Simulation summary

Formula & System & Functional & Remark & Lowest-formation-energy charge state with the Fermi level at the valence band edge of amorphous InGa$_3$Zn$_2$O$_8$ [e] & Stable charge state at the CBM of amorphous InGa$_3$Zn$_2$O$_8$ [e] \\
\hline
C-on-O substitutional defect near the amorphous HfO$_2$/amorphous InGa$_3$Zn$_2$O$_8$ heterointerface & 6.8 Å into the amorphous InGa3Zn2O8 from interface 2 & HISS & one site in one model; shallow levels aren't counted; the defect moves or rebonds away from this site; includes a wider rearrangement of the stack & 6 & -2 \\
Cu interstitial near the amorphous Al$_2$O$_3$/amorphous InGa$_3$Zn$_2$O$_8$ interface & 1.0 Å into the amorphous InGa3Zn2O8 from interface 2, bonded to 4 O at charge +3, bonded to 2 O at charge +1 & HSE06 & one site in one model; shallow levels aren't counted; includes a wider rearrangement of the stack; the defect moves or rebonds away from this site & 3 & 1 \\